{"formula": "Sr3CaRhO6", "sg": "R-3c", "xc": "r2SCAN meta-GGA", "u_rms of Sr along c at 298 K [Å]": 0.075, "298 K rms displacement ⟨u_⊥c²⟩^(1/2) of strontium atoms [Å]": 0.076, "u_rms of Ca along c at 298 K [Å]": 0.064, "298 K rms displacement ⟨u_⊥c²⟩^(1/2) of calcium atoms [Å]": 0.077, "u_rms of Rh along c at 298 K [Å]": 0.054, "298 K rms displacement ⟨u_⊥c²⟩^(1/2) of rhodium atoms [Å]": 0.058}
{"formula": "Cd(H2PO4)2·2H2O", "sg": "P21/c, #14", "xc": "r2SCAN+rVV10", "√⟨u_a²⟩ of P at 298 K [Å]": 0.112, "√⟨u_b²⟩ of P at 298 K [Å]": 0.099, "u_rms of P along c at 298 K [Å]": 0.090, "√⟨u_a²⟩ of O at 298 K [Å]": 0.138, "√⟨u_b²⟩ of O at 298 K [Å]": 0.132, "u_rms of O along c at 298 K [Å]": 0.122}
{"formula": "Li3(TeO3)(OH)", "sg": "P21/m", "xc": "r2SCAN+rVV10", "√⟨u_a²⟩ of Te at 298 K [Å]": 0.094, "√⟨u_b²⟩ of Te at 298 K [Å]": 0.095, "u_rms of Te along c at 298 K [Å]": 0.098, "√⟨u_a²⟩ of O at 298 K [Å]": 0.102, "√⟨u_b²⟩ of O at 298 K [Å]": 0.102, "u_rms of O along c at 298 K [Å]": 0.129}
{"formula": "Ba2Cu2NiF12", "sg": "P-1, #2", "xc": "r2SCAN+U", "√⟨u_a²⟩ of Ni at 298 K [Å]": 0.080, "√⟨u_b²⟩ of Ni at 298 K [Å]": 0.079, "u_rms of Ni along c at 298 K [Å]": 0.086, "√⟨u_a²⟩ of F at 298 K [Å]": 0.114, "√⟨u_b²⟩ of F at 298 K [Å]": 0.107, "u_rms of F along c at 298 K [Å]": 0.112}
{"formula": "Ba2Fe2OSe2F2", "sg": "I4/mmm", "xc": "r2SCAN meta-GGA", "u_rms of Ba along c at 298 K [Å]": 0.102, "298 K rms displacement ⟨u_⊥c²⟩^(1/2) of barium atoms [Å]": 0.086, "u_rms of Fe along c at 298 K [Å]": 0.109, "298 K rms displacement ⟨u_⊥c²⟩^(1/2) of iron atoms [Å]": 0.102, "u_rms of O along c at 298 K [Å]": 0.131, "298 K rms displacement ⟨u_⊥c²⟩^(1/2) of oxygen atoms [Å]": 0.087}
{"formula": "CaTiTeO6", "sg": "P-31c", "xc": "r2SCAN meta-GGA", "u_rms of Ca along c at 298 K [Å]": 0.077, "298 K rms displacement ⟨u_⊥c²⟩^(1/2) of calcium atoms [Å]": 0.091, "u_rms of Ti along c at 298 K [Å]": 0.100, "298 K rms displacement ⟨u_⊥c²⟩^(1/2) of titanium atoms [Å]": 0.067, "u_rms of Te along c at 298 K [Å]": 0.073, "298 K rms displacement ⟨u_⊥c²⟩^(1/2) of tellurium atoms [Å]": 0.062}
{"formula": "CaIn2P2", "sg": "P63/mmc", "xc": "r2SCAN meta-GGA", "u_rms of Ca along c at 298 K [Å]": 0.105, "298 K rms displacement ⟨u_⊥c²⟩^(1/2) of calcium atoms [Å]": 0.097, "u_rms of In along c at 298 K [Å]": 0.091, "298 K rms displacement ⟨u_⊥c²⟩^(1/2) of indium atoms [Å]": 0.097, "u_rms of P along c at 298 K [Å]": 0.096, "298 K rms displacement ⟨u_⊥c²⟩^(1/2) of phosphorus atoms [Å]": 0.084}
{"formula": "Pt3Cd", "sg": "Cmmm, #65", "xc": "r2SCAN meta-GGA", "√⟨u_a²⟩ of Pt at 298 K [Å]": 0.073, "√⟨u_b²⟩ of Pt at 298 K [Å]": 0.072, "u_rms of Pt along c at 298 K [Å]": 0.073, "√⟨u_a²⟩ of Cd at 298 K [Å]": 0.078, "√⟨u_b²⟩ of Cd at 298 K [Å]": 0.075, "u_rms of Cd along c at 298 K [Å]": 0.070}
{"formula": "K4U3MoO12", "sg": "I4/mmm, #139", "xc": "r2SCAN+U", "u_rms of K along c at 298 K [Å]": 0.115, "298 K rms displacement ⟨u_⊥c²⟩^(1/2) of potassium atoms [Å]": 0.116, "u_rms of U along c at 298 K [Å]": 0.050, "298 K rms displacement ⟨u_⊥c²⟩^(1/2) of uranium atoms [Å]": 0.052, "u_rms of Mo along c at 298 K [Å]": 0.057, "298 K rms displacement ⟨u_⊥c²⟩^(1/2) of molybdenum atoms [Å]": 0.060}
{"formula": "ScCr6Ge6", "sg": "Amm2, #38", "xc": "r2SCAN meta-GGA", "√⟨u_a²⟩ of Sc at 298 K [Å]": 0.081, "√⟨u_b²⟩ of Sc at 298 K [Å]": 0.098, "u_rms of Sc along c at 298 K [Å]": 0.079, "√⟨u_a²⟩ of Cr at 298 K [Å]": 0.067, "√⟨u_b²⟩ of Cr at 298 K [Å]": 0.070, "u_rms of Cr along c at 298 K [Å]": 0.072}
{"formula": "FeIrBr6", "sg": "P-31c, #163", "xc": "r2SCAN+U+rVV10", "u_rms of Fe along c at 298 K [Å]": 0.133, "298 K rms displacement ⟨u_⊥c²⟩^(1/2) of iron atoms [Å]": 0.112, "u_rms of Ir along c at 298 K [Å]": 0.111, "298 K rms displacement ⟨u_⊥c²⟩^(1/2) of iridium atoms [Å]": 0.095, "u_rms of Br along c at 298 K [Å]": 0.131, "298 K rms displacement ⟨u_⊥c²⟩^(1/2) of bromine atoms [Å]": 0.119}
{"formula": "Ba2SrO3", "sg": "Fddd, #70", "xc": "r2SCAN meta-GGA", "√⟨u_a²⟩ of Ba at 298 K [Å]": 0.093, "√⟨u_b²⟩ of Ba at 298 K [Å]": 0.093, "u_rms of Ba along c at 298 K [Å]": 0.093, "√⟨u_a²⟩ of Sr at 298 K [Å]": 0.087, "√⟨u_b²⟩ of Sr at 298 K [Å]": 0.090, "u_rms of Sr along c at 298 K [Å]": 0.088}